Simulation summary

| Crystal | Space group | Theory | Remark | Result | expt. |
|---|---|---|---|---|---|
| CrBF₆ | P2/c | r²SCAN+U | - | calculated E_g (direct) 3.29 eV | - |
| Co₂ClF₃ | R3̄m | r²SCAN+U+rVV10 | - | calculated E_g (direct) 3.70 eV | - |
| CoZnSr₂O₄ | P3₁21 | r²SCAN+U | - | calculated E_g (direct) 2.10 eV | - |
| sinhalite (AlMgBO₄) | - | HSE06 hybrid DFT | - | calculated E_g (direct) 8.41 eV | - |
| IrLi₄O₄ | I4/m | r²SCANh | - | calculated E_g (direct) 2.31 eV; crystallographic density D_x 5.06 g/cm3; energy above the convex hull of competing phases 16 meV per atom | - |
| FeGeF₇ | P2₁/m | r²SCAN+U+rVV10 | - | calculated E_g (direct) 3.64 eV | - |
| Fr2PtSb2 | Cmcm | r²SCAN+rVV10 | - | calculated E_g (direct) 1.01 eV | - |
| PdBaO₂ | R3̄ | HSE06 hybrid DFT | - | calculated E_g (direct) 3.15 eV | - |
| TiO₂ | C2 | HSE06 hybrid DFT | - | calculated E_g (direct) 4.50 eV | TiO2 (anatase, I41/amd): smallest direct gap = 3.5 eV |
| Be₄Ge₅Sb₆Te | F4̄3m | HSEsol | - | calculated E_g (direct) 0.34 eV; crystallographic density D_x 5.45 g/cm3; energy above the convex hull of competing phases 9 meV per atom | - |
| PtNiDyO₄ | Pnma | r²SCAN+U | 4f levels left out | calculated E_g (direct) 0.68 eV | - |
| GaTi2SbO8 | Immm | r²SCANh | - | calculated E_g (direct) 3.01 eV; calculated E_g (with SOC) 3.01 eV; crystallographic density D_x 5.47 g/cm3; energy above the convex hull of competing phases -1 meV per atom | - |
| IrBaTe₃ | P2₁/c | r2SCAN meta-GGA | - | calculated E_g (direct) 0.61 eV | - |
| LiCs₂Cl₃ | Pnma | PBE0 | - | calculated E_g (direct) 7.07 eV; crystallographic density D_x 3.08 g/cm3; energy above the convex hull of competing phases 10 meV per atom | - |
| Al₄In₃RbSe₈ | P1 | HSE06 hybrid DFT | - | calculated E_g (direct) 2.06 eV; calculated E_g (with SOC) 1.88 eV | - |
| BiCs | P2₁2₁2₁ | HSE06 hybrid DFT | - | calculated E_g (direct) 0.78 eV | - |
| CmPS₃ | P1̄ | r²SCAN+rVV10 | - | calculated E_g (direct) 2.43 eV | - |
| Sr3CoNbN4 | P-1 | r2SCAN meta-GGA | - | calculated E_g (direct) 0.52 eV | - |
| BiCuK₂ | Cmcm | HSE06 hybrid DFT | - | calculated E_g (direct) 1.62 eV; calculated E_g (with SOC) 1.24 eV | - |
| Ag₄TeO₅ | I4/m | HSE06 hybrid DFT | - | calculated E_g (direct) 1.01 eV | - |
| ScCo₂YO₆ | P31m | HSE06 hybrid DFT | - | calculated E_g (direct) 1.92 eV | - |
| Nb₂AlScTe₆ | R3̄m | r²SCAN+rVV10 | - | calculated E_g (direct) 0.22 eV | - |
| CuThAsSe | P3̄m1 | HSE06 hybrid DFT | - | calculated E_g (direct) 1.90 eV; calculated E_g (with SOC) 1.28 eV | - |
| ZrCa₂O₄ | P2₁/c | HSE06 hybrid DFT | - | calculated E_g (direct) 5.71 eV | - |